Calculated properties

With transition-state theory on r²SCAN+rVV10, we obtain for tricarbonyl(cycloheptatriene)molybdenum adsorbed on a full inhibitor layer of ethanol (bound by EtOH + OH* → C2H5O* + H2O; 5.4 per nm²), less one molecule per cell, on amorphous Al2O3 with 7.2 OH per 100 Å² of surface (in-plane cell area 1.11 nm²) (remark: not checked against measurements; one patch of a glass that a learned potential made; the slab has a lower form; with estimated vibrations) an Arrhenius activation energy E_a,des for desorption of the intact molecule, T = 250 °C of 0.91 eV, a log10 of the desorption prefactor of the molecularly adsorbed species in s⁻¹ at 250 °C of 19.2, a decadic logarithm of the molecular desorption rate constant in s⁻¹ at 150 °C of 8.3, a decadic logarithm of the molecular desorption rate constant in s⁻¹ at 250 °C of 10.4 and a decadic logarithm of the molecular desorption rate constant in s⁻¹ at 350 °C of 11.8.
With transition-state theory on rev-vdW-DF2//r²SCAN+rVV10, we obtain for butanoic acid adsorbed on bare TiN(100) surface (in-plane cell area 1.16 nm²) (remark: not checked against measurements) an Arrhenius activation energy E_a,des for desorption of the intact molecule, T = 250 °C of 1.10 eV, a decadic logarithm of the molecular desorption rate constant in s⁻¹ at 150 °C of 4.9, a decadic logarithm of the molecular desorption rate constant in s⁻¹ at 250 °C of 7.4, a decadic logarithm of the molecular desorption rate constant in s⁻¹ at 350 °C of 9.1 and a decadic logarithm of the molecular desorption rate constant in s⁻¹ at 450 °C of 10.3.
With transition-state theory on r²SCAN+rVV10, we obtain for MoO2Br2 adsorbed on a full inhibitor layer of bis(dimethylamino)dimethylsilane (bound by SiMe2(NMe2)2 + H* → SiC4H12N* + C2H7N; 2.1 per nm²) on amorphous SiO2 with 4.1 OH per 100 Å² of surface (in-plane cell area 1.45 nm²) (remark: not checked against measurements; one patch of a glass that a learned potential made; the slab has a lower form; with estimated vibrations) an Arrhenius activation energy E_a,des for desorption of the intact molecule, T = 400 °C of 0.84 eV, a log10 of the desorption prefactor of the molecularly adsorbed species in s⁻¹ at 400 °C of 18.1, a decadic logarithm of the molecular desorption rate constant in s⁻¹ at 250 °C of 10.0, a decadic logarithm of the molecular desorption rate constant in s⁻¹ at 400 °C of 11.9 and a decadic logarithm of the molecular desorption rate constant in s⁻¹ at 550 °C of 13.0.
Calculations on 3-hexyne adsorbed on β-Si3N4(0001) with surface group densities of 6.0 nm⁻² (OH) and 6.0 nm⁻² (NH) (in-plane cell area 1.50 nm²) with transition-state theory on r²SCAN+rVV10 (remark: not checked against measurements; the slab has a lower form) yield an Arrhenius activation energy E_a,des for desorption of the intact molecule, T = 250 °C of 0.54 eV, a log10 of the desorption prefactor of the molecularly adsorbed species in s⁻¹ at 250 °C of 16.9, a decadic logarithm of the molecular desorption rate constant in s⁻¹ at 150 °C of 10.4, a decadic logarithm of the molecular desorption rate constant in s⁻¹ at 250 °C of 11.7, a decadic logarithm of the molecular desorption rate constant in s⁻¹ at 350 °C of 12.5 and a decadic logarithm of the molecular desorption rate constant in s⁻¹ at 450 °C of 13.1.
Calculations on MoO2Cl2 adsorbed on a full inhibitor layer of benzaldehyde (bound by benzaldehyde → C7H5O* + ½ H2; 2.0 per nm²), less one molecule per cell, on clean molybdenum (110) surface (in-plane cell area 1.54 nm²) with transition-state theory on optB88-vdW//r²SCAN+rVV10 (remark: not checked against measurements; with estimated vibrations) yield an Arrhenius activation energy E_a,des for desorption of the intact molecule, T = 400 °C of 4.32 eV, a decadic logarithm of the molecular desorption rate constant in s⁻¹ at 250 °C of -23.5, a decadic logarithm of the molecular desorption rate constant in s⁻¹ at 400 °C of -14.2 and a decadic logarithm of the molecular desorption rate constant in s⁻¹ at 550 °C of -8.3.
Calculations on HfCl4 adsorbed on a full inhibitor layer of bis(dimethylamino)dimethylsilane (bound by SiMe2(NMe2)2 + H* → SiC4H12N* + C2H7N; 2.0 per nm²) on amorphous TiO2 with 4.1 OH per nm² (1.46 nm² cell) with transition-state theory on optB88-vdW//r²SCAN+rVV10 (remark: not checked against measurements; one patch of a glass that a learned potential made; with estimated vibrations) yield an Arrhenius activation energy E_a,des for desorption of the intact molecule, T = 250 °C of 1.22 eV, a decadic logarithm of the molecular desorption rate constant in s⁻¹ at 150 °C of 3.3, a decadic logarithm of the molecular desorption rate constant in s⁻¹ at 250 °C of 6.1 and a decadic logarithm of the molecular desorption rate constant in s⁻¹ at 350 °C of 8.0.
Calculations on FC6H4NH2 adsorbed on amorphous HfO2 with 6.7 OH per nm² (1.19 nm² cell) with transition-state theory on r²SCAN+rVV10 (remark: not checked against measurements; one patch of a glass that a learned potential made) yield an Arrhenius activation energy E_a,des for desorption of the intact molecule, T = 250 °C of 1.29 eV, a log10 of the desorption prefactor of the molecularly adsorbed species in s⁻¹ at 250 °C of 18.4, a decadic logarithm of the molecular desorption rate constant in s⁻¹ at 150 °C of 3.0, a decadic logarithm of the molecular desorption rate constant in s⁻¹ at 250 °C of 6.0, a decadic logarithm of the molecular desorption rate constant in s⁻¹ at 350 °C of 7.9 and a decadic logarithm of the molecular desorption rate constant in s⁻¹ at 450 °C of 9.4.
With transition-state theory on r²SCAN+rVV10, we obtain for (cyclopentadienyl)tris(dimethylamido)hafnium adsorbed on a full inhibitor layer of benzotriazole (bound by benzotriazole → C6H5N3*; 2.0 per nm²), less one molecule per cell, on clean tungsten (110) surface (in-plane cell area 1.48 nm²) (remark: not checked against measurements; with estimated vibrations) an Arrhenius activation energy E_a,des for desorption of the intact molecule, T = 250 °C of 2.50 eV, a log10 of the desorption prefactor of the molecularly adsorbed species in s⁻¹ at 250 °C of 24.0, a decadic logarithm of the molecular desorption rate constant in s⁻¹ at 150 °C of -5.8, a decadic logarithm of the molecular desorption rate constant in s⁻¹ at 250 °C of 0.0 and a decadic logarithm of the molecular desorption rate constant in s⁻¹ at 350 °C of 3.8.
Calculations on (cyclopentadienyl)tris(dimethylamido)hafnium adsorbed on clean copper (111) surface (in-plane cell area 0.88 nm²) with transition-state theory on r²SCAN+rVV10 (remark: crowded by its periodic images) yield an Arrhenius activation energy E_a,des for desorption of the intact molecule, T = 250 °C of 1.30 eV, a log10 of the desorption prefactor of the molecularly adsorbed species in s⁻¹ at 250 °C of 21.4, a decadic logarithm of the molecular desorption rate constant in s⁻¹ at 150 °C of 5.9, a decadic logarithm of the molecular desorption rate constant in s⁻¹ at 250 °C of 8.9, a decadic logarithm of the molecular desorption rate constant in s⁻¹ at 350 °C of 10.8 and a decadic logarithm of the molecular desorption rate constant in s⁻¹ at 450 °C of 12.3.
With transition-state theory on r²SCAN+rVV10, we obtain for tricarbonyl(1,3-cyclohexadiene)ruthenium adsorbed on clean ruthenium (0001) surface (in-plane cell area 1.01 nm²) an Arrhenius activation energy E_a,des for desorption of the intact molecule, T = 250 °C of 4.22 eV, a log10 of the desorption prefactor of the molecularly adsorbed species in s⁻¹ at 250 °C of 20.9, a decadic logarithm of the molecular desorption rate constant in s⁻¹ at 150 °C of -29.4, a decadic logarithm of the molecular desorption rate constant in s⁻¹ at 250 °C of -19.8, a decadic logarithm of the molecular desorption rate constant in s⁻¹ at 350 °C of -13.3 and a decadic logarithm of the molecular desorption rate constant in s⁻¹ at 450 °C of -8.6.
Calculations on tricarbonyl(trimethylenemethane)ruthenium adsorbed on a full inhibitor layer of ethanol (bound by EtOH + OH* → C2H5O* + H2O; 4.7 per nm²), less one molecule per cell, on amorphous Ta2O5 with 4.7 OH per 100 Å² of surface (in-plane cell area 1.27 nm²) with transition-state theory on optB88-vdW//r²SCAN+rVV10 (remark: not checked against measurements; one patch of a glass that a learned potential made; the slab has a lower form; with estimated vibrations) yield an Arrhenius activation energy E_a,des for desorption of the intact molecule, T = 250 °C of 0.69 eV, a decadic logarithm of the molecular desorption rate constant in s⁻¹ at 150 °C of 9.3, a decadic logarithm of the molecular desorption rate constant in s⁻¹ at 250 °C of 10.9 and a decadic logarithm of the molecular desorption rate constant in s⁻¹ at 350 °C of 12.0.